[B2GP-PLYP-D3(BJ)//ωB97X-D3(BJ)] gas-phase ion-pair formation e⁻ + GeCl(NMe2) → GeCl⁻ + NMe2⁺ (rearranged) + e⁻ (remark: not checked against measurements): 0 K thermochemical threshold energy = 7.90 eV
[r²SCAN-D4//ωB97X-D3(BJ)] gas-phase ion-pair formation e⁻ + Ga(OH)(Me-amd)2 → Ga(Me-amd)2⁺ + OH⁻ + e⁻, Me-amd: N,N'-dimethylacetamidinato (remark: not checked against measurements): 0 K thermochemical threshold energy = 7.11 eV
[r²SCAN-D4//ωB97X-D3(BJ)] gas-phase dissociative ionization e⁻ + TiPh(OMe)3 → Ti(OMe)3 + Ph⁺ + 2 e⁻ (remark: not checked against measurements): 0 K thermochemical threshold energy = 11.09 eV
[r²SCAN-D4//ωB97X-D3(BJ)] gas-phase dissociative ionization e⁻ + Te(NH2)(NHtBu) → Te(NHtBu) + NH2⁺ + 2 e⁻ (remark: not checked against measurements): 0 K thermochemical threshold energy = 13.13 eV
[r²SCAN-D4//ωB97X-D3(BJ)] the gas-phase dissociative ionization e⁻ + SbH2(NiPr2) → SbH2 + NiPr2⁺ (rearranged) + 2 e⁻ (remark: not checked against measurements): 0 K thermochemical threshold energy = 6.45 eV
[r²SCAN-D4//ωB97X-D3(BJ)] the gas-phase dissociative ionization e⁻ + Hf(NiPr2)(OMe)3 → Hf(NiPr2)(OMe)2⁺ (rearranged) + OCH3 + 2 e⁻ (remark: not checked against measurements): 0 K thermochemical threshold energy = 10.19 eV
[B2GP-PLYP-D3(BJ)//ωB97X-D3(BJ)] the gas-phase dissociative ionization e⁻ + Sc(tBu)Cl2 → Sc(tBu)Cl⁺ + Cl + 2 e⁻ (remark: not checked against measurements): 0 K thermochemical threshold energy = 11.15 eV
[CCSD(T)//ωB97X-D3(BJ)] gas-phase dissociative electron attachment e⁻ + SnMe3(NCO) → SnMe2(NCO)⁻ + CH3 (remark: not checked against measurements): 0 K thermochemical threshold energy = 0.48 eV
[PBE0-D3(BJ)//ωB97X-D3(BJ)] gas-phase dissociative electron attachment e⁻ + Ni(OH)(iPr-amd) → Ni(OH)⁻ + iPr-amd, iPr-amd: N,N'-diisopropylacetamidinato (remark: not checked against measurements; a ground state's spin is unsure): 0 K thermochemical threshold energy = 2.67 eV
[PBE0-D3(BJ)//ωB97X-D3(BJ)] the gas-phase dissociative ionization e⁻ + As(NEt2)2(OH) → As(NEt2)2⁺ + OH + 2 e⁻ (remark: not checked against measurements): 0 K thermochemical threshold energy = 9.12 eV
[CCSD(T)//ωB97X-D3(BJ)] gas-phase dissociative ionization e⁻ + TiCp(OH)2 → TiCp(OH) + OH⁺ + 2 e⁻ (remark: not checked against measurements): 0 K thermochemical threshold energy = 17.92 eV
[B2GP-PLYP-D3(BJ)//ωB97X-D3(BJ)] gas-phase dissociative electron attachment e⁻ + Se(NHMe)(NEtMe) → Se(NHMe) + NEtMe⁻ (remark: not checked against measurements): 0 K thermochemical threshold energy = 1.26 eV
[PBE0-D3(BJ)//ωB97X-D3(BJ)] the gas-phase dissociative ionization e⁻ + Co(CO)2(NO)(PMe3) → Co(CO)2(NO)⁺ + PMe3 + 2 e⁻ (remark: not checked against measurements): 0 K thermochemical threshold energy = 9.37 eV
[r²SCAN-D4//ωB97X-D3(BJ)] gas-phase dissociative ionization e⁻ + VCl3(OtBu) → VCl3 + OtBu⁺ (rearranged) + 2 e⁻ (remark: not checked against measurements): 0 K thermochemical threshold energy = 9.60 eV
[B2GP-PLYP-D3(BJ)//ωB97X-D3(BJ)] the gas-phase dissociative ionization e⁻ + As(NH2)(OtBu)2 → As(NH2)(OtBu)⁺ + OtBu + 2 e⁻ (remark: not checked against measurements): 0 K thermochemical threshold energy = 9.57 eV
[r²SCAN-D4//ωB97X-D3(BJ)] gas-phase ion-pair formation e⁻ + Hf(OMe)4(NMe3) → Hf(OMe)4⁻ + NMe3⁺ + e⁻ (remark: not checked against measurements): 0 K thermochemical threshold energy = 8.82 eV
[B2GP-PLYP-D3(BJ)//ωB97X-D3(BJ)] gas-phase dissociative electron attachment e⁻ + Ti(OMe)4(AsH3) → Ti(OMe)4⁻ + AsH3 (remark: not checked against measurements): 0 K thermochemical threshold energy = 0.00 eV
[ωB97M-V//ωB97X-D3(BJ)] gas-phase dissociative ionization e⁻ + La(OH)(OEt)2 → La(OH)(OEt)⁺ + OEt + 2 e⁻ (remark: not checked against measurements; a structure keeps a stray imaginary mode): 0 K thermochemical threshold energy = 9.41 eV
[CCSD(T)//ωB97X-D3(BJ)] gas-phase ion-pair formation e⁻ + Pd(allyl)2 → Pd(allyl)⁺ + allyl⁻ + e⁻ (remark: not checked against measurements): 0 K thermochemical threshold energy = 9.02 eV
[PBE0-D3(BJ)//ωB97X-D3(BJ)] gas-phase ion-pair formation e⁻ + MoO2Cl2(thf) → MoO2Cl(thf)⁺ + Cl⁻ + e⁻, thf: tetrahydrofuran (remark: not checked against measurements): 0 K thermochemical threshold energy = 6.80 eV
[r²SCAN-D4//ωB97X-D3(BJ)] gas-phase dissociative ionization e⁻ + Pt(CO)3(CNMe) → Pt(CO)2(CNMe) + CO⁺ + 2 e⁻, CNMe: methyl isocyanide (remark: not checked against measurements): 0 K thermochemical threshold energy = 14.66 eV
[r²SCAN-D4//ωB97X-D3(BJ)] gas-phase dissociative ionization e⁻ + Co(CO)2(NO)(SMe2) → Co(CO)2(SMe2) + NO⁺ + 2 e⁻ (remark: not checked against measurements): 0 K thermochemical threshold energy = 12.10 eV
[PBE0-D3(BJ)//ωB97X-D3(BJ)] gas-phase dissociative ionization e⁻ + AsCl2(OiPr) → AsCl2⁺ + OiPr + 2 e⁻ (remark: not checked against measurements): 0 K thermochemical threshold energy = 11.76 eV
[CCSD(T)//ωB97X-D3(BJ)] gas-phase dissociative ionization e⁻ + Al(CH2Ph)Cl2 → AlCl2 + CH2Ph⁺ + 2 e⁻ (remark: not checked against measurements): 0 K thermochemical threshold energy = 10.27 eV